DFT results

Q: What does LAK on r2SCAN geometries give for a Zn atom (bonded to 4 O; 2.93 Å from the defect) at an O vacancy (charge 0; the missing O was bonded to 2 In and 2 Ga; nearest metals In at 1.6 Å, Ga at 2.0 Å, Ga at 2.4 Å, In at 2.6 Å and Zn at 2.9 Å) in amorphous InGaZnO4 (remark: such values missed their lab check; a learned potential made the glass)?
A: The quadrupole coupling C_Q of ⁶⁷Zn is 30.6 MHz.